First-principles data

| Formula | Case | Theory | Remark | Energy to split into adsorbed clusters of 3 and 2 atoms [eV] |
|---|---|---|---|---|
| 5-atom Ru cluster on CH3-covered Si(111) with full coverage of one CH3 on each top-layer Si atom | most stable structure located, not reacted with the substrate | rev-vdW-DF2 | the same calculation in r2SCAN+rVV10 missed its lab check; a much lower form may have been missed; rests on an intact structure that is metastable against reacting with the surface | 6.10 |
| 5-atom W cluster on the Ti(0001) surface | most stable structure located, not reacted with the substrate | r²SCAN+rVV10 | this method missed its lab check; rests on an intact structure that is metastable against reacting with the surface; the slab's magnetism may be an artefact | 1.70 |
| Mo_5 on single-layer MoTe2 | most stable structure located, not reacted with the substrate | rev-vdW-DF2 | the same calculation in r2SCAN+rVV10 missed its lab check; rests on an intact structure that is metastable against reacting with the surface | 4.12 |
| 5-atom Mo cluster on the bare RuO2(110) surface | most stable structure located, not reacted with the substrate | r²SCAN+rVV10 | this method missed its lab check; a much lower form may have been missed; a larger cell may hold a lower, longer shape; rests on an intact structure that is metastable against reacting with the surface; the slab's magnetism may be an artefact | 0.68 |
| Ta_5 on single-layer MoS2 | most stable structure located, not reacted with the substrate | r²SCAN+rVV10 | this method missed its lab check; a much lower form may have been missed; rests on an intact structure that is metastable against reacting with the surface | 4.47 |
| a 5-atom Cu cluster on bare bixbyite In2O3(111) | lowest form found, unreacted with the surface | rev-vdW-DF2 | the same calculation in r2SCAN+rVV10 missed its lab check; rests on an intact structure that is metastable against reacting with the surface | 0.74 |
| 5-atom Ta cluster on the Cu(111) surface | most stable structure located, not reacted with the substrate | PBEsol | the same calculation in r2SCAN+rVV10 missed its lab check; rests on an intact structure that is metastable against reacting with the surface | 3.37 |
| 5-atom W cluster on TiN(111) terminated by a complete O layer at the positions of the next N layer | most stable structure located, not reacted with the substrate | RPBE | the same calculation in r2SCAN+rVV10 missed its lab check; rests on an intact structure that is metastable against reacting with the surface; an idealized termination | 4.21 |
| supported Cu_5 cluster on Mo(110) with a half-monolayer (2×1) adlayer of O in 3-fold hollows | most stable structure located, not reacted with the substrate | r²SCAN+rVV10 | this method missed its lab check; a larger cell may hold a lower, longer shape; rests on an intact structure that is metastable against reacting with the surface | 0.33 |